DFT results

[r2SCAN+rVV10] AlEt3 adsorbed on fluorinated bixbyite Y2O3(111), with 3.1 bridging F per nm², coverage 0.52 per nm², intact: min. d(C–Y), adsorbate C to surface Y = 2.79 Å, min. d(Al–O), adsorbate Al to surface O = 1.81 Å, largest Δr(Al–C) upon adsorption = 0.099 Å
[LAK on r2SCAN geometries] amorphous In-Ga-Zn-O (In:Ga:Zn = 1:3:2), O atom (of those within 4 Å) whose 1s level changes most at an O vacancy (charge 0) (remark: such values missed their lab check; a learned potential made the glass; some sites include a lasting rearrangement of the glass): average of abs(C_Q) for oxygen-17 over the 4 sites where it is bound to 1 In, 2 Ga and 1 Zn = 2.38 MHz, average of abs(C_Q) for oxygen-17 over the 3 sites where it is bound to 1 In, 1 Ga and 1 Zn = 4.74 MHz
[PBEsol] hydroxylated (001) face of monoclinic-phase HfO2 with bridge-bonded OH at an areal density of 7.6 nm⁻², band of the O-H stretch of hydrogen-bonded OH bonded to two Hf (one mode per cell) at the reacting site after the step O-H* + O-MoO2Cl* → (O)2MoO2* + HCl (earlier: MoO2Cl2 binds at O-H and loses Cl as HCl), lateral cell size 1.1 nm² (remark: not checked against measurements; the product may have lower forms): IR intensity per cell with the field normal to the surface = 4.3 km/mol
[r2SCAN+rVV10//rev-vdW-DF2] H2O_ads + O_ads → 2 OH_ads on the (100) surface of iridium (remark: the same calculation in rev-vdW-DF2 missed its lab check; a lower minimum lies just before the saddle; the top lies below the separated reactants or products): E_a relative to separately adsorbed reactants = -0.18 eV
[r2SCAN+rVV10 on rev-vdW-DF2 geometries] bare NiAl(110), ordered monolayer of the phosphonic acid C7H9O3P (R-PO(OH)2 → RPO3H* + ½ H2, R = benzyl), 3.46 molecules per nm², 2 per cell (remark: not checked against measurements): average reaction energy per adsorbate (uncoated surface and gas as reference, negative = favourable) = -2.76 eV, work function of the unfunctionalized surface = 4.88 eV
[r2SCAN] AlSb (space group F-43m), substitutional Mg on the Al site at the Sb-core 30° Shockley partial, Burgers vector 1/6⟨112⟩, line along ⟨110⟩, glide plane (111), core structure: glide set, with its core atoms paired along the line, one defect per 17.5 Å of line (remark: this method missed its lab check in Si; includes the potential of a charged line, which depends on the cell): binding energy to the dislocation (positive = attractive) at a Fermi level 0.14 eV above the VBM = 0.46 eV, binding energy to the dislocation (positive = attractive) at a Fermi level 0.78 eV above the VBM = 0.46 eV
[ωB97X-D3(BJ)] the transition state of the gas-phase protolysis IrF6 + (CH3)2NNH2 → Ir(CH3N(CH3)NH)F5 + HF, doublet path: magnitude of the imaginary vibrational frequency = 539 cm⁻¹, Hirshfeld fragment charge (first reactant) = -0.80 e, net spin population (α − β) on the first reactant moiety = 0.12
[PBEsol on HSE06 geometries] wurtzite ZnO (space group P63mc), Mn_Zn, charge 0, spin 5/2, about C3v symmetry, nucleus: O with 4 Zn at 1.97 to 1.98 Å, 4.97 Å from the atom with the most spin, mean of 9 alike: ¹⁷O isotropic hyperfine coupling constant = -1.09 MHz, anisotropic ¹⁷O hyperfine coupling constant b (A∥ = a + 2b) = -0.11 MHz, ¹⁷O quadrupole coupling constant = -0.10 MHz, spin density integrated over the atom's Voronoi cell = 0.003 electrons